Computed values

At the r²SCAN+rVV10 level, Fe substituting for Co in Cu2CoSnS4 (I-42m) (1 in 4) (remark: doubtful: it includes the strain energy of another functional's geometry) shows a substitution energy of -0.04 eV.

According to SevenNet-0+D3(BJ) (machine-learned potential), N substituting for O (3-fold site) in NaBiTi2O6 (C2/m) (1 in 18) has a substitution energy of 4.06 eV.

At the SevenNet-l3i5 (machine-learned potential) level, Cl substituting for Se in wurtzite zinc selenide (site fraction 1/18) shows a substitution energy of -0.15 eV.

According to PET-OMAD-S (machine-learned potential), Hf substituting for Ti (site 2 of 2) in Ti3VSi8 (C222, orthorhombic) (site fraction 1/6) has a substitution energy of 0.37 eV.

According to PET-OMat-S (machine-learned potential), Ge substituting for Sb in Ga2Al2As3Sb (Pmm2, orthorhombic) (site fraction 1/4) has a substitution energy of 0.49 eV.

According to DFT (PBEsol), Y substituting for Ba in Ba3Ac (P63/mmc, hexagonal) (site fraction 1/18) has a substitution energy of 0.49 eV.

According to PET-MAD-S 1.6 (machine-learned potential), C substituting for N (next to 3 V and 3 Zr) in Zr2VN3 (P-3m1) (1 in 12) has a substitution energy of 1.12 eV.

According to DFT (PBEsol), Mg substituting for Cu in CaCuP (P63/mmc, hexagonal) (site fraction 1/8) has a substitution energy of 1.06 eV.

At the RPBE level, Fe substituting for Co (site 2 of 2) in Co3NiSi8 (Fmmm) (1 in 6) (remark: doubtful: it includes the strain energy of another functional's geometry) shows a substitution energy of 0.59 eV.

According to DFT (PBEsol), In substituting for Ge in a sheet of GeSb2Te4 (1 in 4) (remark: doubtful) has a substitution energy of -0.08 eV.

At the r²SCAN+rVV10 level, Br substituting for Se (next to 2 Ge and 1 Sn) in SnGe3SSe3 (Pm, monoclinic) (site fraction 1/12) (remark: doubtful: it includes the strain energy of another functional's geometry) shows a substitution energy of 0.46 eV.

At the DFT (PBE) level, Mo substituting for Ti in Hf2ZrTi2N5 (C2/m, monoclinic) (site fraction 1/6) (remark: doubtful: it includes the strain energy of another functional's geometry) shows a substitution energy of 2.74 eV.

According to DFT (PBEsol), a substitutional Ge atom in a sheet of phosphorus (site fraction 1/32) has a substitution energy of 1.18 eV.

According to PET-OMAD-S (machine-learned potential), Sn substituting for Al (next to 11 Al, 2 Cu and 2 Ir) in IrPtCu2Al8 (C222) (1 in 24) has a substitution energy of 0.54 eV.

At the DFT-LDA level, Cr substituting for Mo (site 3 of 3) in Mo3ReS8 (Pmm2) (1 in 6) (remark: doubtful: it includes the strain energy of another functional's geometry) shows a substitution energy of 0.78 eV.

According to PET-OMat-S (machine-learned potential), P substituting for S (next to 3 Cd and 1 Mg) in MgCd2S2Se (Cm) (under -2.4% of biaxial strain in the (11-20) plane (on the ordered crystal's own axes), 1 in 8) has a substitution energy of 2.26 eV.

At the DFT-LDA level, Rb substituting for Cs in elpasolite CLYC (Fm-3m, cubic) (site fraction 1/8) shows a substitution energy of 0.36 eV.

According to DFT (PBE), Cd substituting for Al (site 5 of 6) in ordered AlAs0.5P0.5 (P3m1, trigonal) (site fraction 1/18) (remark: doubtful: it includes the strain energy of another functional's geometry) has a substitution energy of 1.65 eV.

At the optB88-vdW level, Mo substituting for Nb in HfNbW2C3 (R3m, rhombohedral) (site fraction 1/4) (remark: doubtful: it includes the strain energy of another functional's geometry) shows a substitution energy of 0.65 eV.

At the MACE-MPA-0 (machine-learned potential) level, S substituting for N (site 1 of 2) in β-silicon nitride (site fraction 1/24) shows a substitution energy of 3.24 eV.

At the TPSS level, Bi substituting for Te (site 1 of 2) in SnGe2SeTe2 (Cm, monoclinic) (site fraction 1/8) (remark: doubtful: it includes the strain energy of another functional's geometry) shows a substitution energy of 1.02 eV.

According to LAK, O substituting for N (next to 3 Al and 1 In) in ordered In0.5Al0.5N (P3m1, trigonal) (site fraction 1/18) (remark: doubtful: it includes the strain energy of another functional's geometry) has a substitution energy of -1.32 eV.

At the DFT-LDA level, B substituting for Zn in kesterite-type copper zinc germanium selenide (site fraction 1/4) shows a substitution energy of 2.39 eV.

According to r2SCAN meta-GGA, Mn substituting for vanadium in VTiSi2 (Cmmm, orthorhombic) (site fraction 1/8) has a substitution energy of 0.40 eV.

According to r2SCAN meta-GGA, Ga substituting for Al (site 3 of 4) in TiMoAl4 (Amm2, orthorhombic) (site fraction 1/24) has a substitution energy of 0.13 eV.

According to MACE-MPA-0 (machine-learned potential), P substituting for As (site 2 of 2) in NaLiFe2As2 (P4mm, tetragonal) (site fraction 1/8) has a substitution energy of -0.67 eV.

At the PET-MAD-S 1.6 (machine-learned potential) level, Pb substituting for Sb in Y2Pt2BiSb (R3m) (1 in 4) shows a substitution energy of 1.08 eV.

At the PET-MAD-S 1.6 (machine-learned potential) level, W substituting for Mo in MoGeSi (I4mm, tetragonal) (site fraction 1/9) shows a substitution energy of 0.57 eV.

At the r2SCAN meta-GGA level, Hg substituting for In (site 1 of 3) in ordered In0.5Ga0.5Sb (P1, triclinic) (site fraction 1/6) shows a substitution energy of 0.92 eV.

At the PET-OMat-S (machine-learned potential) level, Ru substituting for Ir (next to 3 Ga and 6 Th) in ThIrGa (P31m) (1 in 9) shows a substitution energy of 0.89 eV.

According to DFT (PBEsol), As substituting for P in Al3PSb2 (Cm, monoclinic) (site fraction 1/5) has a substitution energy of 0.18 eV.

According to r2SCAN meta-GGA, C substituting for F in Ta2F (Fmmm, orthorhombic) (site fraction 1/12) has a substitution energy of 5.29 eV.